With r2SCAN, we obtain for Mn2ZrGe2 [I4/mmm] an energy of formation of -0.44 eV per atom.